Computed values

compound & space group & functional & remark & result \\
\hline
orthorhombic FeNiAl$_5$ & Amm2, No. 38 & r2SCAN & - & plasma frequency 1.91 eV; RMS Fermi velocity 3.33 ×10⁵ m/s; product of electrical resistivity ρ and carrier mean free path λ 48.9 ×10⁻¹⁶ Ω m²; lowest free-carrier plasma energy 1.46 eV; highest plasma frequency ω$_p$ in any direction 2.27 eV; product of resistivity and electron mean free path along the most favourable axis 37.7 ×10⁻¹⁶ Ω m² \\
La2Ni3ZnSn4 & P-4m2 & r2SCAN & - & unscreened free-electron (Drude) plasma energy 4.33 eV; smallest principal Drude plasma energy ħω_p 3.39 eV; lowest plasmon energy 13.73 eV; solar absorptance at zero transmittance 47 %; visible light transmittance of a 10 nm film 30 %; energy width ΔE of the hyperbolic window 0.00 eV \\
cubic AcCrO$_3$ & Pm$\bar{3}$m, No. 221 & r2SCAN+U & - & net magnetic moment μ 0.00 Bohr magnetons per atom \\
trigonal Cs$_2$In$_4$O$_7$ & P$\bar{3}$1m, No. 162 & r2SCAN & - & electron effective mass m* 0.27 m0 \\
monoclinic Ta$_2$CoRhSn$_2$ & Pm, No. 6 & r2SCAN & - & first-neighbor distance r(Ta–Co) 2.52 angstrom; first-neighbor distance r(Co–Sn) 2.56 angstrom; first-neighbor distance r(Ta–Rh) 2.62 angstrom \\
orthorhombic La$_3$Au$_4$In$_4$ & Immm, No. 71 & r2SCAN & metallic, and in good metals electrons carry most of the heat & ratio of bulk to shear moduli (K/G) 2.86; longitudinal wave speed c$_L$ 3.42 km s⁻¹; sound velocity v$_T$ (shear mode) 1.67 km s⁻¹; v$_m$ 1.87 km s⁻¹; Debye characteristic temperature 192 K; minimum lattice thermal conductivity 0.44 W/(m·K) \\
C12H6N4 & P-1 & r2SCAN+rVV10 & - & hole effective mass at 10° from the c axis 0.75 m0; hole effective mass at 19 degrees from the crystallographic a direction 7.8 m0; hole mass 11° off the (010) normal 35 m0 \\
ZrRuIrGa & F-43m & r2SCAN & - & Ga 4s orbital occupancy per atom 1.1; occupied Ga 4s band center relative to the Fermi level -7.88 eV; Ga 4p orbital occupancy per atom 2.3; occupied Ga 4p band center relative to the Fermi level -4.28 eV \\
tetragonal CeTm$_4$N$_5$ & I4/m, No. 87 & HSE06 & 4f levels left out & computed bandgap energy 0.00 eV \\
monoclinic Cu$_8$Au$_3$ & C2/m, No. 12 & r2SCAN & - & density of states at the Fermi level with spin-orbit coupling 0.28 per eV per atom \\
orthorhombic Ba$_3$MgSn$_2$ & Ibam, No. 72 & HSE06 & - & computed direct gap E$_g$^dir 0.56 eV; computed band gap with SOC 0.55 eV; computed direct band gap with SOC 0.55 eV \\
monoclinic HfZr$_2$Fe$_4$As$_4$ & Pm, No. 6 & r2SCAN & - & first-neighbor distance r(Fe–As) 2.45 angstrom; first-neighbor distance r(Hf–As) 2.62 angstrom; first-neighbor distance r(Zr–As) 2.74 angstrom \\